Calculated properties

* TiTaN3 [Pnma]: r2SCAN meta-GGA calculated electronic band gap 1.1 eV